Computed values

We ran DFT-HSE06 on ScZn2 (space group P6/mmm) and found that its volume per atom is 17.6 Å^3/atom.

When stannite Cu2ZnGeS4 (space group I-42m, no. 121) is calculated with PET-MAD-S 1.6 (machine-learned potential), the formation energy per atom is -0.59 eV per atom.

When SnPtS3Se (space group C2/m, no. 12) is calculated with DFT-r2SCAN, the lowest ω_opt(Γ) (< 0 if imaginary) is 72.34 cm⁻¹, the lattice thermal conductivity at 300 K, averaged over x, y and z is 12.76 W m⁻¹ K⁻¹ and the isotropic average of the lattice thermal conductivity tensor at 300 K in the absence of isotopic disorder is 13.08 W m⁻¹ K⁻¹.

When RbK2InCl4 (space group P2/m) is calculated with r²SCAN+rVV10, the volume per atom is 31.8 Å^3/atom.